Simulation summary

With rev-vdW-DF2, we obtain for the reaction N2H4* → 2 NH2* on Ru(10-15) precovered with 1.8 (EtCp) per nm² (lateral cell area: 1.69 nm²) (remark: this method missed its lab check on clean surfaces' barriers; the clean surface's cell may differ in width) a change in apparent activation energy relative to the clean surface, both measured from the gas phase of 0.47 eV. Calculations on the reaction Ir(MeCp)(cod)* + O* → Ir(cyclo[CCH2CH2CHCHCH2CH2CH])(MeCp)* + OH* on Ir(111) precovered with 5.0 O per nm² (1.61 nm² cell, cod: 1,5-cyclooctadiene) with RPBE//rev-vdW-DF2 (remark: the clean surface's cell may differ in width) yield a change in apparent activation energy relative to the clean surface, both measured from the gas phase of 0.39 eV. Calculations on the reaction RhCp(CO)2* + O* → Rh(CO)2* + cyclo[CH(O)CHCHCHCH]* on Rh(211) precovered with 7.9 O per nm² (1.78 nm² cell) with r2SCAN+rVV10//rev-vdW-DF2 (remark: the same calculation in rev-vdW-DF2 missed its lab check on clean surfaces' barriers; the layer rearranges into a higher form than its reference, and a lower one may exist; the slab's lower magnetic state isn't used; the clean surface's cell may differ in width) yield a change in apparent activation energy relative to the clean surface, both measured from the gas phase of 2.91 eV.